{"formula": "NO adsorbed on Si/Ti-terminated Ti5Si3(0001)", "case": "supercell area of 1.44 nm²", "xc": "rev-vdW-DF2", "remark": "not checked against measurements; the surface itself rearranges; at best metastable in rev-vdW-DF2; the program warned about an electronic state; may be far too high, as forms that rebuild the surface were set aside", "mean adsorption energy per adsorbate (negative if bound) (9.0 per nm²) [eV]": -2.63}